* monoclinic Sr₂P₆O₁₇ (space group P2₁, no. 4): r²SCAN (remark: signs depend on the cell's orientation) EO coefficient r22 1.59 pm/V, EO coefficient r32 0.43 pm/V, EO coefficient r61 -0.23 pm/V, EO coefficient r63 0.20 pm/V, EO coefficient r41 0.18 pm/V, EO coefficient r12 -0.11 pm/V
* monoclinic In₂Te₂S (space group C2/m, no. 12): r2SCAN+rVV10 (remark: has imaginary modes; without LO-TO splitting) highest optical phonon frequency at Γ 376 1/cm
* tetragonal SrPtGe₃ (space group I4mm, no. 107): HSE06+SOC Seebeck coefficient at zero doping and 300 K with 1/τ(E) ∝ DOS(E) -2 μV K⁻¹, Seebeck coefficient at zero doping and 600 K with 1/τ(E) ∝ DOS(E) -3 μV K⁻¹, Seebeck coefficient at zero doping and 900 K with 1/τ(E) ∝ DOS(E) -5 μV K⁻¹
* orthorhombic WMoSe₄ (space group Cmm2, no. 35): r2SCAN+rVV10 slope of ω(P) for the highest-energy phonon 1.7 cm-1/GPa, Grüneisen constant of the highest-frequency vibration 0.17, minimum phonon Gruneisen parameter with a low-frequency cutoff of 50 cm-1 -0.1, bulk modulus 35 GPa